| formula | system | theory | Mo-Cl distance (breaking bond) [Å] | MBO(Mo–Cl) for the breaking bond | length of the developing silicon–chlorine bond [Å] | Mayer bond index for the forming Si-Cl bond |
|---|---|---|---|---|---|---|
| abstraction saddle point of the gas-phase reaction MoOCl3 + SiCl3 → MoOCl2 + SiCl4 | along the triplet reaction coordinate | ωB97X-D3(BJ) | 2.33 | 0.79 | 2.61 | 0.38 |